Task: estimate the LDA (VWN) result for BaCuInSi2 (I-4m2).
Answer: density of states within about 0.2 eV of the Fermi level 0.206 states/eV per atom

Task: estimate the PBEsol result for SnSi3 (R3m) (on the lattice of GeSi3).
Answer: density of states within about 0.2 eV of the Fermi level 0.094 states/eV per atom

Q: What does optB86b-vdW give for MnAlSi (I4/mmm)?
A: The density of states within about 0.2 eV of the Fermi level is 0.745 states/eV per atom.

Task: estimate the HSE06 result for ZrTiTa2Mo6 (Amm2) (-1% biaxial strain in the (001) plane).
Answer: density of states within about 0.2 eV of the Fermi level 0.672 states/eV per atom

Q: What does SCAN give for RuPdP (F-43m)?
A: The density of states within about 0.2 eV of the Fermi level is 0.369 states/eV per atom and the mean Fermi velocity is 7.675 10⁵ m/s.

Task: estimate the LDA (VWN) result for IrIn2 (I4/mcm).
Answer: density of states within about 0.2 eV of the Fermi level 0.489 states/eV per atom

Q: What does HSE06 give for BaPtCd3 (I4mm) (on the lattice of BaPtIn3)?
A: The density of states within about 0.2 eV of the Fermi level is 0.453 states/eV per atom.

Q: What does r2SCAN give for AgAu5In2 (I4/mmm)?
A: The density of states within about 0.2 eV of the Fermi level is 0.285 states/eV per atom.

Task: estimate the r2SCAN result for ordered Hf0.5Zr1.5Zn (P4mm).
Answer: density of states within about 0.2 eV of the Fermi level 0.838 states/eV per atom

Task: estimate the optPBE-vdW result for WSeTe (C2/m).
Answer: density of states within about 0.2 eV of the Fermi level 0.265 states/eV per atom

Q: What does r²SCAN+SOC give for Ir2Zn3 (R-3m)?
A: The density of states within about 0.2 eV of the Fermi level is 0.809 states/eV per atom.

Task: estimate the LDA result for Y3Rh2In (P4/mmm).
Answer: density of states within about 0.2 eV of the Fermi level 0.536 states/eV per atom

Q: What does GFN1-xTB (tight binding) give for Zr2S (P63/mmc)?
A: The density of states within about 0.2 eV of the Fermi level is 3.947 states/eV per atom.

Q: What does HSE06 give for Sr2Pd2Ag (Immm) (+1.5% shear strain between [010] and [100])?
A: The density of states within about 0.2 eV of the Fermi level is 0.270 states/eV per atom, the energy relative to the unstrained cell is 0.587 meV/atom and the shear stress is 0.502 GPa.

Q: What does HSE06 give for Zr2TiNb6 (Fmmm)?
A: The density of states within about 0.2 eV of the Fermi level is 1.159 states/eV per atom.

Task: estimate the HSE12s result for W2Al (I4/mcm).
Answer: density of states within about 0.2 eV of the Fermi level 0.364 states/eV per atom, shear modulus (Hill average) 128.6 GPa, Young's modulus (Hill average) 331.9 GPa, elastic constant C11 406.0 GPa, elastic constant C12 231.0 GPa and elastic constant C13 164.6 GPa